## TaNb2N3 in Cm, uniaxial ε_[010] = +1.5%, ε_⊥ = 0
PBE results
mean density of states in a window of roughly ±0.2 eV centred on E_F: 0.084 states/eV per atom

## Ti3IrSi4 in Pm, -0.75% uniaxial strain parallel to [100]
PBEsol results
mean density of states in a window of roughly ±0.2 eV centred on E_F: 0.585 states/eV per atom

## Sb3Se2 in P-42_1m, using the Au3Se2 cell parameters
PBEsol results
mean density of states in a window of roughly ±0.2 eV centred on E_F: 0.341 states/eV per atom

## MnZnO2 in P3m1, +0.8% uniaxial strain parallel to [1-100]
PBEsol results
remark: not the ground state
mean density of states in a window of roughly ±0.2 eV centred on E_F: 0.105 states/eV per atom
electron spin polarization in an energy window around E_F: 78.18 %
largest atomic spin magnetic moment: 4.356 Bohr magnetons
total energy per atom referenced to zero strain: 0.176 meV per atom
applied uniaxial stress (σ > 0 for tension): 0.656 GPa

## fluorite-type CoSi2 in Fm-3m, uniaxial ε_[111] = +2.4%, ε_⊥ = 0
PBEsol results
mean density of states in a window of roughly ±0.2 eV centred on E_F: 0.348 states/eV per atom
avg. Fermi velocity v_F: 7.389 10⁵ m/s
total energy per atom referenced to zero strain: 7.117 meV per atom
applied uniaxial stress (σ > 0 for tension): 7.338 GPa

## SiSn in P-3m1
BLYP results
mean density of states in a window of roughly ±0.2 eV centred on E_F: 0.286 states/eV per atom
avg. Fermi velocity v_F: 4.146 10⁵ m/s

## Ti3Bi in P6_3/mmc
PBEsol results
mean density of states in a window of roughly ±0.2 eV centred on E_F: 1.501 states/eV per atom

## LuAuSn in F-43m
WC results
mean density of states in a window of roughly ±0.2 eV centred on E_F: 0.074 states/eV per atom

## PbSnO2Se in I4mm, at p = 6 GPa
PBEsol results
mean density of states in a window of roughly ±0.2 eV centred on E_F: 0.325 states/eV per atom

## Mn2Fe3 in Fmmm, -3.6% biaxial strain in the (001) plane
SCAN results
mean density of states in a window of roughly ±0.2 eV centred on E_F: 0.887 states/eV per atom
electron spin polarization in an energy window around E_F: 36.15 %
largest atomic spin magnetic moment: 2.345 Bohr magnetons

## Nb2Mo4IrPt in Pm, -0.8% uniaxial strain parallel to [010]
r2SCAN results
mean density of states in a window of roughly ±0.2 eV centred on E_F: 1.010 states/eV per atom
total energy per atom referenced to zero strain: 1.435 meV per atom
applied uniaxial stress (σ > 0 for tension): -3.482 GPa

## BePbSTe in R3m, -2.4% uniaxial strain parallel to [11-20]
rev-vdW-DF2 results
remark: doubtful
mean density of states in a window of roughly ±0.2 eV centred on E_F: 0.266 states/eV per atom